crystal & symmetry & system & method & remark & result \\
\hline
Au$_4$MnZr & C2/m, no. 12 & - & DFT-PBEsol & - & N(E) within ~0.2 eV of E$_F$ 0.428 states/eV per atom; spin polarisation in the vicinity of the Fermi level 29.62 %; polycrystalline shear modulus in the Voigt-Reuss-Hill approximation 46.18 GPa; Young's modulus (Voigt–Reuss–Hill average) 125.9 GPa; maximum local spin moment 4.020 μB; ν$_{VRH}$ 0.364 \\
Ag$_3$Mg & P6$_3$/mmc, no. 194 & on the lattice of PdAg3 & DFT (LDA) & - & N(E) within ~0.2 eV of E$_F$ 0.256 states/eV per atom \\
AlLa$_2$SrO & P4/mmm, no. 123 & - & r²SCAN+D4 & - & N(E) within ~0.2 eV of E$_F$ 0.415 states/eV per atom \\
Ru$_3$NbTaHf & P4mm, no. 99 & - & vdW-DF-C09 & - & N(E) within ~0.2 eV of E$_F$ 0.859 states/eV per atom \\
Ti$_4$BN$_3$ & R-3m, no. 166 & - & vdW-DF3-opt2 & - & N(E) within ~0.2 eV of E$_F$ 0.354 states/eV per atom \\
Ru5Cu & P-6m2 & - & rev-vdW-DF2 & - & N(E) within ~0.2 eV of E$_F$ 0.868 states/eV per atom \\
AlZnCa & C2/m, no. 12 & - & DFT-PBEsol & - & N(E) within ~0.2 eV of E$_F$ 0.473 states/eV per atom; polycrystalline shear modulus in the Voigt-Reuss-Hill approximation 35.40 GPa; Young's modulus (Voigt–Reuss–Hill average) 87.14 GPa; Drude plasma energy ħω_p averaged over directions 4.241 eV; bulk resistivity × MFP, directional mean 16.43 10⁻¹⁶ Ω m²; ν$_{VRH}$ 0.231 \\
GaIr$_2$Ti & Fm-3m, no. 225 & - & DFT-HSE06 & - & N(E) within ~0.2 eV of E$_F$ 0.861 states/eV per atom; avg. Fermi velocity v$_F$ 2.527 10⁵ m/s \\
AuPdRhZr & Pmmm, no. 47 & +1.6% uniaxial strain along [010], other dimensions held & SOGGA & - & N(E) within ~0.2 eV of E$_F$ 0.201 states/eV per atom; avg. Fermi velocity v$_F$ 3.571 10⁵ m/s; strain energy per atom 3.760 meV per atom; applied uniaxial stress (σ > 0 for tension) 4.811 GPa \\
Pd$_3$Sc$_2$Mg & P4/mmm, no. 123 & at 5 GPa & r²SCAN+SOC & doubtful & N(E) within ~0.2 eV of E$_F$ 0.449 states/eV per atom \\
InSc$_4$GeC$_2$ & P-6m2, no. 187 & - & DFT-r2SCAN & - & N(E) within ~0.2 eV of E$_F$ 0.335 states/eV per atom \\
Au$_2$HfSr & P4/mmm, no. 123 & on the lattice of SrHfPd2 & WC & - & N(E) within ~0.2 eV of E$_F$ 0.772 states/eV per atom \\